DFT results

According to DFT-r2SCAN, Hf substituting for Si at an undissociated screw dislocation in Si (Fd$\bar{3}$m) (Burgers vector 1/2⟨110⟩, line along ⟨110⟩, core structure: glide set, reconstructed with a double period, one defect per 15.4 Å of line) has a shortest bond length of Hf at the dislocation core in the 0 charge state of 2.54 Å, a q_Löwdin(Hf) at the dislocation core, defect charge q = 0 of 0.52 e, a distance of the lowest-energy site from the dislocation core centre, charge state 0 of 1.0 Å and a Voronoi excess volume, before segregation, of its most favourable core site at charge 0 of 4.5 %.